First-principles data

We ran optB88-vdW//rev-vdW-DF2 on Ta(CH3O)5(NH2)(a) + H(a) → Ta(CH3O)4(NH2)(a) + CH3OH(a) on an ε-TaN(10-11) slab terminated by N atoms (remark: the same calculation in rev-vdW-DF2 missed its lab check) and found that its activation barrier from the separately adsorbed reactants is 2.01 eV.

We ran r2SCAN+rVV10//rev-vdW-DF2 on the reaction Ni(tmeda)Cl2* + AlH3* → Ni(tmeda)Cl* + AlH3Cl* on Al-terminated NiAl(100) (tmeda: tetramethylethylenediamine) (remark: the same calculation in rev-vdW-DF2 missed its lab check) and found that its activation barrier from the separately adsorbed reactants is 0.62 eV.

When MoOCl4* + SiI3* → MoOCl3* + SiClI3* on Mo5Si3(110) (Si termination) is calculated with optB88-vdW//rev-vdW-DF2 (remark: the same calculation in rev-vdW-DF2 missed its lab check; a much lower path may exist; the path's real top is probably higher; only an estimate, as no saddle converged), the activation barrier from the separately adsorbed reactants is 2.45 eV.

When MoCl4* + SiH3* → MoCl3* + SiH3Cl* on Mo/Si-terminated t-MoSi2(110) is calculated with RPBE//rev-vdW-DF2, the activation barrier from the separately adsorbed reactants is 0.81 eV.